Calculated properties

isolated Bi(ads) at step B (triangular microfacet) of Pt(111) | PBEsol | energy change on moving from the terrace to the foot of the step -0.529 eV
single Au adatom at a square-microfacet (A-type) step on the Os(0001) surface | PBEsol | energy change on moving from the terrace to the foot of the step -0.993 eV